Simulation summary

With HSE06 hybrid DFT, we obtain for Sc$_3$BiSeS$_5$ (P2$_1$/m) (remark: doubtful: it includes the strain energy of another functional's geometry) a mixing energy relative to Sc$_3$BiS$_6$ and Sc$_3$BiSe$_6$ in the P21/m structure of -0.582 meV per atom.